DFT results

formula	symmetry	case	method	remark	result
amorphous SiBCN (hydrogen content 8 at.%, cell composition Si28B24N54C8H10)	-	one CO2 molecule, at one cell's lowest site, centred 2.78 Å from the nearest atom of the undisturbed glass, closest contact O to H 2.20 Å	r²SCAN on r²SCAN+rVV10 geometries	not checked against measurements; the glass is a bond-switching model; for the intact gas, which may also react with the glass	solution energy (from the free gas, negative if bound) -0.20 eV
hexagonal CW	P-6m2, #187	Na atom occupying a W lattice site	PBEsol on r²SCAN geometries	not checked against measurements; may not be converged with the cell's size	solution energy (against bulk Na and bulk W) 6.70 eV
TiSi2	Fddd	Co on Si's site	PBEsol on r²SCAN geometries	not checked against measurements	solution energy (against bulk Co and bulk Si) 1.63 eV
densified amorphous SiO2	-	one He atom, at one cell's lowest site, centred 3.01 Å from the nearest atom of the undisturbed glass, closest contact He to O 3.01 Å	rev-vdW-DF2 on r²SCAN+rVV10 geometries	not checked against measurements; the glass is a bond-switching model	solution energy (from the free gas, negative if bound) -0.06 eV